Calculated properties

Crystal & Symmetry & Case & Functional & Result & observed \\
\hline
YCo$_{2}$Ga & No. 166 & - & DFT-r2SCAN & density of states at the Fermi level 0.50 per eV per atom & - \\
Pd$_{3}$Bi$_{2}$As & No. 36 & - & DFT-r2SCAN & palladium 4d density of states at the Fermi energy per eV per palladium atom 0.26; bismuth 6s density of states at the Fermi energy per eV per bismuth atom 0.050; bismuth 6p density of states at the Fermi energy per eV per bismuth atom 0.47; arsenic 4s density of states at the Fermi energy per eV per arsenic atom 0.067; arsenic 4p density of states at the Fermi energy per eV per arsenic atom 0.37 & - \\
Zr$_{2}$TiAg$_{2}$ & No. 65 & - & DFT-r2SCAN & average Bader volume of Zr 20.4 Å³; average Bader volume of Ti 15.5 Å³; average Bader volume of Ag 22.3 Å³ & - \\
Ti$_{2}$TaCo$_{3}$ & No. 123 & - & DFT-r2SCAN & ⟨ε$_{2}$^inter⟩ (800–2500 nm) 24 & - \\
Ba$_{2}$CuScO$_{4}$ & No. 123 & - & DFT-r2SCAN & m$_{e}$* in the ab plane 1.6 m_e; m$_{e}$* along c 1.9 m_e & - \\
LaF3 & Pmmn & - & DFT-r2SCAN & shear modulus 31.2 GPa; modulus of elasticity 82.9 GPa; lateral contraction ratio ν 0.33; ρ 6.42 g/cm³; B 49.0 GPa; A$_{U}$ 7.5 & LaF3 (P-3c1): shear modulus = 46 GPa, Young's modulus = 120 GPa, Poisson's ratio = 0.32, density = 5.936 g/cm³, bulk modulus = 100 GPa \\
YSbBr$_{6}$ & No. 5 & - & r2SCAN + spin-orbit coupling & spin-orbit-induced spin splitting in the valence band 54 meV; conduction-band spin splitting 120 meV & - \\
Cu2ZrBr6 & R-3 & - & r2SCAN+rVV10 shifted to the HSE06 gap & index of refraction at 589 nm for light polarized perpendicular to the c-axis 2.54; n (E ∥ c, λ = 589 nm) 2.21 & - \\
Rh$_{3}$IrPt$_{4}$ & No. 12 & - & DFT-r2SCAN & interband contribution to ε$_{2}$ at 0.5 eV 189; interband contribution to ε$_{2}$ at 0.75 eV 89; interband contribution to ε$_{2}$ at 1 eV 55; interband contribution to ε$_{2}$ at 1.25 eV 43; interband contribution to ε$_{2}$ at 1.5 eV 39; interband contribution to ε$_{2}$ at 2 eV 24 & - \\
Ag2SnSe3 & Imm2 & 119Sn Mössbauer spectrum & r2SCAN+rVV10 & Sn Mössbauer isomer shift with respect to CaSnO$_{3}$ or SnO$_{2}$ 1.82 mm/s; QS(Sn) 1.06 mm/s; electric field gradient V$_{zz}$ at Sn -12.5 ×10²¹ V/m²; (V$_{xx}$ − V$_{yy}$)/V$_{zz}$ at the Sn site 0.42 & - \\
BaBiO$_{2}$F & No. 11 & - & DFT-r2SCAN & m*$_{DOS}$ (electrons) 1.6 m_e; conduction-band effective DOS at 300 K 5.1e+19 per cm³; gap to the next-higher conduction band 1.13 eV; hole effective mass 1.7 m_e; m*$_{DOS}$,h 1.6 m_e; effective valence band density of states (300 K) 5.3e+19 per cm³ & - \\
NaZnHP$_{2}$O$_{7}$ & No. 2 & - & DFT-r2SCAN & unsigned quadrupole coupling constant (QCC) of Zn 6.39 MHz; highest ν$_{NQR}$(Zn) 1.81 MHz; electric field gradient V$_{zz}$ at H 1.50 ×10²¹ V/m²; (V$_{xx}$ − V$_{yy}$)/V$_{zz}$ at the H site 0.22; unsigned quadrupole coupling constant (QCC) of H 0.103 MHz; highest ν$_{NQR}$(H) 0.083 MHz & - \\